{"formula": "cubic perovskite SrRuO₃", "case": "pressurized to 5 GPa", "xc": "r²SCAN+rVV10", "remark": "doubtful: it includes the strain energy of another functional's geometry", "enthalpy difference with respect to the Cmcm structure [meV atom⁻¹]": 2.120}